PET-OMat-S (machine-learned potential) predicts that the Sb_As defect (4-fold site) in monoclinic CuYAs₂ (space group C2/m) (1-in-16 replacement) (remark: doubtful: the cells may differ in a second way, such as a distortion that only some of them made, so their differences needn't come from the stated change) has an energy of substitution of 0.77 eV.